Calculated properties

## slab model of the orthorhombic Pca21 Hf₀.₅Zr₀.₅O₂ (101) surface (free-standing, 8 cation layers), polar axis c, Hf and Zr in alternate planes, 1×2 cell, with 1 × (OH⁻ added on the positive face and H⁺ added on the negative face) per 74 Å² cell
PBEsol on r2SCAN+rVV10 geometries results
remark: not checked against measurements; sensitive to the arrangement of H
vacuum level (VL) offset of the +P face with respect to the −P face: -0.62 eV

## slab model of the orthorhombic Pca21 HfO₂ (111) surface (free-standing, 5 cation layers), polar axis c, at -1.5% biaxial strain, with 1 × (OH⁻ added on the positive face and H⁺ added on the negative face) per 44 Å² cell
PBEsol on r2SCAN+rVV10 geometries results
remark: not checked against measurements; sensitive to the arrangement of H
vacuum level (VL) offset of the +P face with respect to the −P face: 0.30 eV

## a free-standing (001) film of 6 cation layers cut from polar orthorhombic (Pca21) ZrO2, polar axis c, with 1 H2O taken up on each face per 27 Å² cell, faces named by its polarization as cut
PBEsol on r2SCAN+rVV10 geometries results
remark: not checked against measurements; the film left that phase as it relaxed, and what it became depends on the search; sensitive to the arrangement of H
vacuum level (VL) offset of the +P face with respect to the −P face: -0.11 eV